With RPBE, we obtain for a slab cut parallel to the (10-10) plane of LiAuSn (approximately 8 Å thick) a D(E) averaged from about 0.2 eV below to about 0.2 eV above E_F of 0.306 states/eV per atom.
With PBE, we obtain for the (101) facet of tetragonal Nb2WMo2 (I4/mmm, #139) (d_slab = 12.6 Å) a D(E) averaged from about 0.2 eV below to about 0.2 eV above E_F of 0.806 states/eV per atom.
Calculations on a slab cut parallel to the (111) plane of Ni3Ga (ca. 8 Å thick, outermost gallium exchanged for aluminum) with RPBE yield a D(E) averaged from about 0.2 eV below to about 0.2 eV above E_F of 0.956 states/eV per atom, a degree of spin polarisation around E_F of -44.04 % and a maximum spin magnetic moment on a single atom of 0.292 μB.
With PBE, we obtain for the (100) surface of WP2 (C2/m) (7.4 Å film) a D(E) averaged from about 0.2 eV below to about 0.2 eV above E_F of 0.538 states/eV per atom.
Calculations on the (010) facet of CrB-type HfNi (d_slab = 19.4 Å) with PBEsol yield a D(E) averaged from about 0.2 eV below to about 0.2 eV above E_F of 0.734 states/eV per atom.
Calculations on the (11-20) surface of InBP2 (P3m1) (5.5 Å film) with LDA yield a D(E) averaged from about 0.2 eV below to about 0.2 eV above E_F of 0.321 states/eV per atom.
With PBEsol, we obtain for a slab cut parallel to the (10-10) plane of TaNbC2 (ca. 8 Å thick, outermost carbon exchanged for germanium) a D(E) averaged from about 0.2 eV below to about 0.2 eV above E_F of 0.751 states/eV per atom.
With PBE, we obtain for the (110) facet of tetragonal WGeSi (I4mm, #107) (d_slab = 6.9 Å) a D(E) averaged from about 0.2 eV below to about 0.2 eV above E_F of 0.667 states/eV per atom.
With vdW-DF2, we obtain for the (110) facet of orthorhombic NiSi (Pnma, #62) (d_slab = 8.4 Å) a D(E) averaged from about 0.2 eV below to about 0.2 eV above E_F of 0.379 states/eV per atom.
Calculations on the (100) facet of tetragonal Ni3AuIn2 (I4mm, #107) (d_slab = 7.8 Å) with PBEsol yield a D(E) averaged from about 0.2 eV below to about 0.2 eV above E_F of 0.727 states/eV per atom.
With PBEsol, we obtain for a slab cut parallel to the (010) plane of CoB (ca. 11 Å thick, outermost boron exchanged for aluminum) a D(E) averaged from about 0.2 eV below to about 0.2 eV above E_F of 0.661 states/eV per atom, a degree of spin polarisation around E_F of -14.06 % and a maximum spin magnetic moment on a single atom of 0.476 μB.
With LDA, we obtain for the (110) facet of cubic TaNb3 (Fm-3m, #225) (d_slab = 9.3 Å) a D(E) averaged from about 0.2 eV below to about 0.2 eV above E_F of 1.292 states/eV per atom.
Calculations on TiNbGa2 (Pmmm) with LDA yield a D(E) averaged from about 0.2 eV below to about 0.2 eV above E_F of 0.505 states/eV per atom and a mean Fermi speed of 4.687 10⁵ m/s.
Calculations on the (11-20) surface of InAuCuSb (P3m1) (6.5 Å film) with PBEsol yield a D(E) averaged from about 0.2 eV below to about 0.2 eV above E_F of 0.550 states/eV per atom.
Calculations on TaS2 (R-3m) with PBE yield a D(E) averaged from about 0.2 eV below to about 0.2 eV above E_F of 0.473 states/eV per atom.
With r2SCAN+SOC, we obtain for a (11-20) film of TaSiC2 (about 10 Å thick (on the ordered crystal's own axes), with Zr for the outermost Ta) a D(E) averaged from about 0.2 eV below to about 0.2 eV above E_F of 0.281 states/eV per atom.
With PBE, we obtain for monoclinic Mg2ZnSi2 (P2/c, #13) a D(E) averaged from about 0.2 eV below to about 0.2 eV above E_F of 0.247 states/eV per atom.
Calculations on the (001) facet of orthorhombic WMo (Pmmm, #47) (d_slab = 4.4 Å) with PBEsol yield a D(E) averaged from about 0.2 eV below to about 0.2 eV above E_F of 1.006 states/eV per atom.
With LDA, we obtain for the (11-20) facet of rhombohedral CoNiGeSi3 (R3m, #160) (d_slab = 3.9 Å) a D(E) averaged from about 0.2 eV below to about 0.2 eV above E_F of 0.532 states/eV per atom.
With PBEsol, we obtain for the (010) facet of orthorhombic HfTiSi4 (Amm2, #38) (d_slab = 5.4 Å) a D(E) averaged from about 0.2 eV below to about 0.2 eV above E_F of 0.829 states/eV per atom.
Calculations on the (10-10) facet of hexagonal CoAg (P6_3/mmc, #194) (d_slab = 6.9 Å) with PBEsol yield a D(E) averaged from about 0.2 eV below to about 0.2 eV above E_F of 0.887 states/eV per atom, a degree of spin polarisation around E_F of -64.12 % and a maximum spin magnetic moment on a single atom of 1.759 μB.
Calculations on fcc Ti with PBEsol yield a D(E) averaged from about 0.2 eV below to about 0.2 eV above E_F of 1.647 states/eV per atom and a mean Fermi speed of 3.561 10⁵ m/s.
With PBE, we obtain for the (100) surface of PdNiSi2 (Pmn21) (6.8 Å film) a D(E) averaged from about 0.2 eV below to about 0.2 eV above E_F of 0.431 states/eV per atom.
With LDA, we obtain for the (11-20) facet of rhombohedral AlCu (R-3m, #166) (d_slab = 8.3 Å) a D(E) averaged from about 0.2 eV below to about 0.2 eV above E_F of 0.433 states/eV per atom.
With PBEsol, we obtain for the (10-10) surface of hcp Pd (P63/mmc) (11.8 Å film) a D(E) averaged from about 0.2 eV below to about 0.2 eV above E_F of 2.081 states/eV per atom.
Calculations on the (010) facet of orthorhombic FeNi3B4 (Amm2, #38) (d_slab = 5.7 Å) with r2SCAN yield a D(E) averaged from about 0.2 eV below to about 0.2 eV above E_F of 0.412 states/eV per atom, a degree of spin polarisation around E_F of -5.91 % and a maximum spin magnetic moment on a single atom of 1.990 μB.
Calculations on the (110) facet of tetragonal Fe2CoPd (P4/mmm, #123) (d_slab = 7.6 Å) with revPBE yield a D(E) averaged from about 0.2 eV below to about 0.2 eV above E_F of 0.868 states/eV per atom and a maximum spin magnetic moment on a single atom of 2.997 μB.
Calculations on HfTiS2Se2 (Pm) with PBE+D3(BJ) (remark: doubtful) yield a D(E) averaged from about 0.2 eV below to about 0.2 eV above E_F of 0.126 states/eV per atom.
With PBE, we obtain for the (010) surface of MnP-type PdSi (Pnma) (3.5 Å film) a D(E) averaged from about 0.2 eV below to about 0.2 eV above E_F of 0.504 states/eV per atom.
Calculations on LaCo2Ge2 (I4/mmm) with r2SCAN yield a D(E) averaged from about 0.2 eV below to about 0.2 eV above E_F of 0.730 states/eV per atom.
Calculations on α-Fe with PBE yield a D(E) averaged from about 0.2 eV below to about 0.2 eV above E_F of 0.905 states/eV per atom, a mean Fermi speed of 4.102 10⁵ m/s, a degree of spin polarisation around E_F of 48.68 % and a maximum spin magnetic moment on a single atom of 2.165 μB. In experiments on it, the ordered moment is 2.18 μB (for Fe, spin moment, 3d plus 4s, neutron diffraction).
Calculations on the (001) surface of GaAl2 (I4/mmm) (5.9 Å film) with LDA (remark: doubtful) yield a D(E) averaged from about 0.2 eV below to about 0.2 eV above E_F of 0.501 states/eV per atom.